compound	space group	case	method	lowest ω_opt(Γ) (< 0 if imaginary) [cm^-1]
niobium tin sulfide NbSn3S8	P-3m1, No. 164	pressurized to 0.5 GPa	DFT (LDA)	-47.60